{"compound": "K₄Hf₅O₁₂", "space_group": "P3̄m1", "method": "r2SCAN+rVV10", "shear modulus [GPa]": 67, "Young's modulus [GPa]": 175}
{"compound": "LiCu₂F₅", "space_group": "C2/c", "method": "r2SCAN", "shear modulus [GPa]": 30, "Young's modulus [GPa]": 80}
{"compound": "BaSrZnWO₆", "space_group": "F4̄3m", "method": "r2SCAN", "shear modulus [GPa]": 68, "Young's modulus [GPa]": 176}
{"compound": "BaAu₄Bi₁₂", "space_group": "Im3̄", "method": "r2SCAN+rVV10", "shear modulus [GPa]": 12, "Young's modulus [GPa]": 34}
{"compound": "NaSrFeF₆", "space_group": "P2₁2₁2₁", "method": "r2SCAN+U", "shear modulus [GPa]": 18, "Young's modulus [GPa]": 48}
{"compound": "CO₂ (carbon dioxide)", "space_group": "Pa3̄", "lab value": "Young's modulus = 13.12 GPa (solid, 80 K)", "method": "r2SCAN+rVV10", "shear modulus [GPa]": 6, "Young's modulus [GPa]": 16}
{"compound": "HfZr₂Al₄C₆", "space_group": "R3̄m", "method": "r2SCAN", "shear modulus [GPa]": 146, "Young's modulus [GPa]": 352}
{"compound": "HfMnPt₆", "space_group": "Fm3̄m", "method": "r2SCAN", "shear modulus [GPa]": 97, "Young's modulus [GPa]": 255}
{"compound": "Zr₃PbC", "space_group": "Cmcm", "method": "r2SCAN", "shear modulus [GPa]": 70, "Young's modulus [GPa]": 177}
{"compound": "SnVO₄", "space_group": "I4₁md", "method": "r2SCAN+U+rVV10", "shear modulus [GPa]": 105, "Young's modulus [GPa]": 273}
{"compound": "Sc4SiS2", "space_group": "Cmcm", "method": "r2SCAN+rVV10", "shear modulus [GPa]": 53, "Young's modulus [GPa]": 134}
{"compound": "Pd₄CuIn", "space_group": "C2/m", "method": "r2SCAN", "shear modulus [GPa]": 37, "Young's modulus [GPa]": 103}
{"compound": "HgCd", "space_group": "R-3m", "method": "r2SCAN", "shear modulus [GPa]": 5, "Young's modulus [GPa]": 14}
{"compound": "MgFe2O(PO4)2", "space_group": "Pnma", "method": "r2SCAN+U", "shear modulus [GPa]": 45, "Young's modulus [GPa]": 114}
{"compound": "K3AuGe4", "space_group": "Pmmn", "method": "r2SCAN+rVV10", "shear modulus [GPa]": 11, "Young's modulus [GPa]": 29}
{"compound": "Li2CuAl2", "space_group": "R-3m", "method": "r2SCAN", "shear modulus [GPa]": 64, "Young's modulus [GPa]": 147}
{"compound": "Ba₃Au₂", "space_group": "R3̄", "method": "r2SCAN+rVV10", "shear modulus [GPa]": 8, "Young's modulus [GPa]": 22}
{"compound": "YCoSi₂", "space_group": "Cmcm", "method": "r2SCAN", "shear modulus [GPa]": 66, "Young's modulus [GPa]": 169}
{"compound": "Li₆Ba₂Mg", "space_group": "C2/m", "method": "r2SCAN+rVV10", "shear modulus [GPa]": 6, "Young's modulus [GPa]": 15}
{"compound": "Zn₄TeS₃", "space_group": "P4̄3m", "method": "r2SCAN", "shear modulus [GPa]": 32, "Young's modulus [GPa]": 83}
{"compound": "YCuIn2", "space_group": "Cmcm", "method": "r2SCAN+rVV10", "shear modulus [GPa]": 42, "Young's modulus [GPa]": 108}
{"compound": "CaBeO₂", "space_group": "I4̄2d", "method": "r2SCAN", "shear modulus [GPa]": 56, "Young's modulus [GPa]": 149}
{"compound": "PtTeSe", "space_group": "P2₁/m", "method": "r2SCAN+D4", "shear modulus [GPa]": 29, "Young's modulus [GPa]": 71}
{"compound": "Ba₃Cr₂O₈ (barium chromate(V))", "space_group": "R3̄m", "method": "r2SCAN", "shear modulus [GPa]": 35, "Young's modulus [GPa]": 91}
{"compound": "TaMnB3", "space_group": "Cmcm", "method": "r2SCAN", "shear modulus [GPa]": 219, "Young's modulus [GPa]": 515}
{"compound": "Sc₃RhAl₃Ge₂", "space_group": "P6̄2m", "method": "r2SCAN+rVV10", "shear modulus [GPa]": 85, "Young's modulus [GPa]": 204}
{"compound": "Y₂Rh₂Si", "space_group": "Immm", "method": "r2SCAN", "shear modulus [GPa]": 21, "Young's modulus [GPa]": 58}
{"compound": "MgNiGeO₄", "space_group": "Pnma", "method": "r2SCAN+U", "shear modulus [GPa]": 71, "Young's modulus [GPa]": 180}
{"compound": "ScFeGa₅", "space_group": "P4/mmm", "method": "r2SCAN", "shear modulus [GPa]": 55, "Young's modulus [GPa]": 138}
{"compound": "Li2MgZn", "space_group": "F-43m", "method": "r2SCAN", "shear modulus [GPa]": 19, "Young's modulus [GPa]": 48}
{"compound": "In2Ge2Te", "space_group": "R-3m", "method": "r2SCAN+rVV10", "shear modulus [GPa]": 12, "Young's modulus [GPa]": 33}
{"compound": "InAlN₂", "space_group": "P3m1", "method": "r2SCAN+rVV10", "shear modulus [GPa]": 80, "Young's modulus [GPa]": 209}